First-principles data

[PBEsol] strontium orthosilicate (Sr2SiO4) (I4/mmm): bulk elastic modulus = 141 GPa
[HSE06] tetragonal strontium tungstate, uniaxial strain ∥ [110]: +1.5%: calculated energy band gap = 6.04 eV